Formula & Space group & Theory & Result \\
\hline
Ca2MgAl & P4/mmm & r²SCAN & Bader partial charge averaged over Ca sites 1.24 e; Bader partial charge averaged over Mg sites -0.82 e; Bader partial charge averaged over Al sites -1.67 e \\
Sn3Se2S2 & C2/m & r2SCAN+rVV10 & Bader partial charge averaged over Sn sites 1.15 e; Bader partial charge averaged over Se sites -0.75 e; Bader partial charge averaged over S sites -0.98 e \\
Sr$_4$YbF$_{10}$ & #139 & r²SCAN & Bader partial charge averaged over Sr sites 1.72 e; Bader partial charge averaged over Yb sites 1.74 e; Bader partial charge averaged over F sites -0.86 e \\
RhPtAuIn & Pmmm & r²SCAN & Bader partial charge averaged over Rh sites -0.16 e; Bader partial charge averaged over Pt sites -0.52 e; Bader partial charge averaged over Au sites -0.32 e; Bader partial charge averaged over In sites 1.00 e \\
MgMn$_5$Ti(PO$_4$)$_6$ & #1 & r2SCAN+U & Bader partial charge averaged over Mg sites 1.78 e; Bader partial charge averaged over Mn sites 1.76 e; Bader partial charge averaged over Ti sites 2.48 e; Bader partial charge averaged over P sites 3.89 e; Bader partial charge averaged over O sites -1.52 e \\
(H3O)2H2P2O6 & Pccn & r2SCAN+rVV10 & Bader partial charge averaged over H sites 0.67 e; Bader partial charge averaged over P sites 3.05 e; Bader partial charge averaged over O sites -1.44 e \\
Mg$_2$In$_5$Ga$_2$ & #2 & r²SCAN & Bader partial charge averaged over Mg sites 1.46 e; Bader partial charge averaged over In sites -0.26 e; Bader partial charge averaged over Ga sites -0.80 e \\
CsZnPuCl$_6$ & #149 & r2SCAN+U & Bader partial charge averaged over Cs sites 0.91 e; Bader partial charge averaged over Zn sites 1.25 e; Bader partial charge averaged over Pu sites 2.07 e; Bader partial charge averaged over Cl sites -0.70 e \\
KTlZnCl6 & P312 & r2SCAN+rVV10 & Bader partial charge averaged over K sites 0.87 e; Bader partial charge averaged over Tl sites 1.41 e; Bader partial charge averaged over Zn sites 1.24 e; Bader partial charge averaged over Cl sites -0.59 e \\
Tb$_3$Ru$_2$Ge$_3$ & #63 & r²SCAN & Bader partial charge averaged over Tb sites 1.50 e; Bader partial charge averaged over Ru sites -0.98 e; Bader partial charge averaged over Ge sites -0.85 e \\
ScIrH$_3$ & #63 & r²SCAN & Bader partial charge averaged over Sc sites 1.79 e; Bader partial charge averaged over Ir sites -0.74 e; Bader partial charge averaged over H sites -0.35 e \\
Li$_3$RaAs$_2$ & #12 & r²SCAN & Bader partial charge averaged over Li sites 0.86 e; Bader partial charge averaged over Ra sites 1.30 e; Bader partial charge averaged over As sites -1.94 e \\
La$_2$CuSi$_2$ & #12 & r²SCAN & Bader partial charge averaged over La sites 1.34 e; Bader partial charge averaged over Cu sites -0.57 e; Bader partial charge averaged over Si sites -1.05 e \\
Tl$_2$BaGeBr$_6$ & #14 & r2SCAN+rVV10 & Bader partial charge averaged over Tl sites 0.69 e; Bader partial charge averaged over Ba sites 1.55 e; Bader partial charge averaged over Ge sites 1.04 e; Bader partial charge averaged over Br sites -0.66 e \\
Zr$_5$Si$_2$Te & #140 & r²SCAN & Bader partial charge averaged over Zr sites 1.06 e; Bader partial charge averaged over Si sites -1.79 e; Bader partial charge averaged over Te sites -1.71 e \\
Co$_3$InB & #221 & r²SCAN & Bader partial charge averaged over Co sites -0.01 e; Bader partial charge averaged over In sites 0.57 e; Bader partial charge averaged over B sites -0.53 e \\
CdAm$_6$Si$_2$S$_{14}$ & #143 & r²SCAN & Bader partial charge averaged over Cd sites 0.91 e; Bader partial charge averaged over Am sites 1.79 e; Bader partial charge averaged over Si sites 2.72 e; Bader partial charge averaged over S sites -1.22 e \\
(H$_3$O)K(HSO$_4$)$_2$ & #14 & r²SCAN & Bader partial charge averaged over K sites 0.91 e; Bader partial charge averaged over H sites 0.68 e; Bader partial charge averaged over S sites 4.06 e; Bader partial charge averaged over O sites -1.38 e \\
BaMg$_{11}$Zn & #12 & r²SCAN & Bader partial charge averaged over Ba sites 1.00 e; Bader partial charge averaged over Zn sites -3.66 e \\
SrHfTe$_3$ & #12 & r2SCAN+rVV10 & Bader partial charge averaged over Sr sites 1.47 e; Bader partial charge averaged over Hf sites 1.89 e; Bader partial charge averaged over Te sites -1.12 e \\
Hf$_2$TiPt & #123 & r²SCAN & Bader partial charge averaged over Hf sites 0.81 e; Bader partial charge averaged over Ti sites 0.44 e; Bader partial charge averaged over Pt sites -2.05 e \\
TaPdB & #63 & r²SCAN & Bader partial charge averaged over Ta sites 1.56 e; Bader partial charge averaged over Pd sites -0.63 e; Bader partial charge averaged over B sites -0.93 e \\
UGeCl$_6$ & #148 & r2SCAN+U & Bader partial charge averaged over U sites 2.44 e; Bader partial charge averaged over Ge sites 1.24 e; Bader partial charge averaged over Cl sites -0.61 e \\
Rb$_6$CdF$_8$ & #225 & r²SCAN & Bader partial charge averaged over Rb sites 0.89 e; Bader partial charge averaged over Cd sites 1.46 e; Bader partial charge averaged over F sites -0.85 e \\